Computed values

According to HSE06, an O vacancy with added NH near the interface of amorphous SiO2 on amorphous InGaZnO4 (model 2) (1.7 Å into the amorphous SiO2 from interface 1) (remark: one site in one model; includes a wider rearrangement of the stack; not checked against measurements) has a binding energy (positive if bound) relative to a free NH radical (charge +2 before and after) of 3.84 eV and a binding energy (positive if bound) relative to a free NH radical (Fermi level at mid-gap of amorphous InGaZnO4) of 5.03 eV.
At the HSE06 level, an O vacancy with added NH near the interface of amorphous HfO2 on amorphous In2O3 (0.6 Å into the amorphous In2O3 from interface 1) (remark: one site in one model; a lower structure may be missing; the passivant doesn't stay bonded at the defect; includes a wider rearrangement of the stack; not checked against measurements) shows a binding energy (positive if bound) relative to a free NH radical (Fermi level at the VBM of amorphous In2O3) of 5.71 eV and a binding energy (positive if bound) relative to a free NH radical (Fermi level at mid-gap of amorphous In2O3) of 3.67 eV.